DFT results

When PbSn2GeS4 in Cm, monoclinic is calculated with r²SCAN, the D_calc is 5.14 g cm⁻³ and the cohesive energy is 3.58 eV atom⁻¹.
When MgPbSn in R3m is calculated with r²SCAN, the D_calc is 6.68 g cm⁻³, the cohesive energy is 2.62 eV atom⁻¹ and the density of states at the Fermi energy is 0.204 per eV per atom.
When KPtPb2Bi in Cmcm, orthorhombic (no spin) is calculated with r²SCAN, the D_calc is 9.13 g cm⁻³, the cohesive energy is 3.19 eV atom⁻¹ and the density of states at the Fermi energy is 0.519 per eV per atom.
We ran r2SCAN+D4 on hexagonal Ge2Sb2Te5 and found that its D_calc is 6.31 g cm⁻³ and its energy relative to competing phases is 13 meV atom⁻¹. Measurements on it find a density of 6.441 g/cm³ (trigonal, X-ray density).
When Hf3ZnC2 in P-3m1, trigonal is calculated with GGA-PBE, the D_calc is 11.45 g cm⁻³, the cohesive energy is 6.72 eV atom⁻¹ and the density of states at the Fermi energy is 0.39 per eV per atom.
When chalcopyrite CuAlSe2 in I-42d is calculated with r²SCAN, the D_calc is 4.77 g cm⁻³, the energy relative to competing phases is -44 meV atom⁻¹ and the cohesive energy is 3.89 eV atom⁻¹. Measurements on it find a density of 4.7 g/cm³ (chalcopyrite).
When Ti3ReC4 in R-3m, rhombohedral is calculated with r²SCAN, the D_calc is 7.79 g cm⁻³, the cohesive energy is 7.12 eV atom⁻¹ and the density of states at the Fermi energy is 0.38 per eV per atom.
When KAuTe in Pmma, orthorhombic is calculated with r²SCAN, the D_calc is 5.52 g cm⁻³, the energy relative to competing phases is 11 meV atom⁻¹ and the cohesive energy is 2.94 eV atom⁻¹.
When Cs2Sn2O3 in R-3m, rhombohedral is calculated with LDA, the D_calc is 5.43 g cm⁻³. When Cs2Sn2O3 (orthorhombic, Pnma) is measured, the density is 4.84 g/cm³.
When NaLi2Br3 in P-3m1, trigonal is calculated with r²SCAN, the D_calc is 3.41 g cm⁻³, the energy relative to competing phases is 14 meV atom⁻¹ and the cohesive energy is 3.12 eV atom⁻¹.
When Tl2Se4Cl in C2, monoclinic is calculated with r2SCAN+rVV10, the D_calc is 5.99 g cm⁻³, the energy relative to competing phases is 51 meV atom⁻¹ and the cohesive energy is 2.81 eV atom⁻¹.
We ran r2SCAN+rVV10 on Pb5Re2O12 in P-1 and found that its D_calc is 7.84 g cm⁻³, its energy relative to competing phases is 28 meV atom⁻¹ and its cohesive energy is 4.98 eV atom⁻¹.